DFT results

When Ge4SnSi2C [Pm] is calculated with LDA, the theoretical electronic band gap is 0.00 eV.

When AuAlS2 [R-3m] is calculated with GW (G0W0@HSE06), the theoretical electronic band gap is 2.62 eV.

When AuAgCl6 [R-3] is calculated with r²SCAN+D3(BJ)-ATM, the theoretical electronic band gap is 0.47 eV.

We ran r2SCAN on HgAl2Se2Te2 [C2] and found that its theoretical electronic band gap is 1.49 eV.